Q: What does PBEsol on r2SCAN geometries give for vacancy-mediated migration of Ru in cubic TiC (space group #225) (on Ti's site, paired with a vacancy of Ti) (remark: not checked against measurements)?
A: The vacancy–solute binding energy, positive for attraction is 0.70 eV.

Q: What does PBEsol on r2SCAN geometries give for Mo migration by the vacancy mechanism in ZrN (space group Fm-3m) (on Zr's site, paired with a vacancy of Zr) (remark: not checked against measurements)?
A: The vacancy–solute binding energy, positive for attraction is 0.18 eV.

Q: What does RPBE on r2SCAN geometries give for vacancy-mediated migration of W in orthorhombic MoN (space group #62) (on Mo's site, paired with a vacancy of Mo, axes b < c < a) (remark: not checked against measurements; the perfect host can distort, which makes this less sure)?
A: The vacancy–solute binding energy, positive for attraction is 0.14 eV.

Task: estimate the r2SCAN result for vacancy-mediated migration of W in cubic HfN (space group #225) (on Hf's site, paired with a vacancy of Hf) (remark: not checked against measurements).
Answer: vacancy–solute binding energy, positive for attraction 0.17 eV